Mo₂SSe₂Te (space group Cm), Bi-on-Te substitution (site 2 of 2), 1 in 4 by HSE06+D3(BJ) -> calculated max. energy gap near E_F 0.655 eV, calculated energy of the lowest unoccupied state relative to the highest occupied state 0.000 eV